Simulation summary

1. cubic Li2S(111)/trigonal HfS2(0001) interface, fit 2: r²SCAN+rVV10 work per unit area to separate the interface into two free surfaces 0.269 J m-2, shortest distance across the interface 2.68 angstrom, interfacial dipole -0.444 eV
2. tetragonal Sn(100)/cubic ZrRh3(111) interface: r²SCAN+rVV10 work per unit area to separate the interface into two free surfaces 2.93 J m-2, shortest distance across the interface 2.57 angstrom, V_CPD -0.377 eV
3. cubic Fe(100)/hexagonal WN(10-12) interface: r²SCAN+rVV10 work per unit area to separate the interface into two free surfaces 4.93 J m-2, shortest distance across the interface 2.21 angstrom, V_CPD -0.545 eV
4. Amm2 BaTiO3(100) on Fm-3m CaF2(110), fit 2: r²SCAN+rVV10 work per unit area to separate the interface into two free surfaces 1.06 J m-2, shortest distance across the interface 1.99 angstrom, interfacial dipole 1.55 eV